Computed values

r2SCAN run on AuPO4 [No. 82] finished: V/N = 12.5 Å3/atom